DFT results

With HSE06, we obtain for Ba2CaRuS6 (I4/m, No. 87) (remark: doubtful) a theoretical E_g (direct) of 1.663 eV.
With r²SCAN, we obtain for Ca3Ga2O6 (I4/mmm) (remark: without LO-TO splitting) a highest optical phonon frequency at Γ of 702 cm-1.
Calculations on RbKMgH4 (I4mm) with PBEsol+D4 yield a lowest q = 0 optical phonon frequency ν_opt (minus sign if imaginary) of 96.69 cm-1, an average high-frequency dielectric constant of 3.381, a long-wavelength refractive index n_∞ averaged over polarisation directions of 1.839 and an optical anisotropy Δn (n_e − n_o) of -0.038.
With optB88-vdW, we obtain for Nb3Ru4Al (I4/mmm, No. 139) a ΔE_f of -0.4 eV per atom.
With r2SCAN+rVV10, we obtain for Mn2Ge2STe3 (R3m) (remark: not the ground state) a volume of 24 Å³ per atom.
Calculations on cubic perovskite CaSnO3 with HISS yield a lowest q = 0 optical phonon frequency ν_opt (minus sign if imaginary) of -124.0 cm-1.
Measurements on Pd (Fm-3m) find a plasma energy of 6.5 eV (crystalline, Drude range up to 0.16 eV, damping 0.16 eV, optical). Calculations on Pd (Fm-3m) with optB88-vdW yield a DOS near E_F (about ±0.2 eV) of 2.311 states/eV per atom, a mean carrier speed at the Fermi energy of 2.785 10⁵ m/s, a direction-averaged Drude plasma frequency of 7.025 eV and a ρ × λ (directional average) of 4.397 10⁻¹⁶ Ω m².
With GFN1-xTB (tight binding), we obtain for wurtzite GaN (P63mc) (-2% biaxial strain in the (10-10) plane) an energy difference ΔE with respect to the unstrained lattice of 6.701 meV/atom and a mean in-plane normal stress in the tension-positive convention of -4.236 GPa.
Calculations on AlB2N2P (I-4m2, No. 119) with LDA (remark: doubtful: it includes the strain energy of another functional's geometry) yield a ΔE_f of -1.0 eV per atom.
Calculations on YPd (Cmcm) with r²SCAN yield a DOS near E_F (about ±0.2 eV) of 0.641 states/eV per atom.
With HSE06, we obtain for BaMg2In2 (I4/mmm, No. 139) (lattice parameters set to BaMg2Au2 values) a DOS near E_F (about ±0.2 eV) of 0.530 states/eV per atom.
Calculations on Ti6NbMoC4 (R3m) with LDA yield a DOS near E_F (about ±0.4 eV) of 0.712 states/eV per atom.